Al12NiCu (space group R-3, #148) | hybrid DFT (HSE06) (remark: doubtful: it includes the strain energy of another functional's geometry) | energy of mixing from NiAl6 and CuAl6 in the R-3 structure: -0.829 meV/atom